1. YTlSSe (space group R3m): r2SCAN m_e* 1.12 m₀
2. cubic LiHgP (space group F-43m), +3% (111) biaxial strain, out-of-plane dimension fixed: PBE average nearest-neighbor distance 2.682 angstrom, minimum first-shell distance around Hg 2.683 angstrom, largest Hg–ligand distance in the first coordination shell 2.734 angstrom